First-principles data

HSE gives Al substituting for Ti in an orthorhombic Hf0.5Zr0.5O2 capacitor with TiN(111) electrodes and 5.6 additional O atoms per nm² (topmost electrode plane facing the oxide at interface 1, 3 N + 3 O ligands, Ns = 6.3×10¹³ cm⁻²) (remark: one site in one model; run without spin; a hybrid's energy for a metal is a doubtful reference; not checked against measurements) an E^f with the electron chemical potential at the electrode Fermi level, referred to elemental fcc Al and hcp Ti of 1.29 eV.